Computed values

WBr4 adsorbed on the W (110) facet was studied in rev-vdW-DF2 (remark: this method missed its lab check; some starts fell apart, so it may be short-lived), where its adsorption energy, with more negative values meaning stronger binding equals -5.88 eV and its formation energy referenced to solid W and gas-phase HBr and H2 equals -5.98 eV.
Cl2 adsorbed on β-Si3N4(0001) with 6.0 OH and 6.0 NH per nm² (coverage 0.67 per nm², intact) was studied in r²SCAN+rVV10 (remark: not checked against measurements; the surface is metastable, as it has a lower form), where its Ead (negative values indicate attraction to the surface) equals -0.38 eV.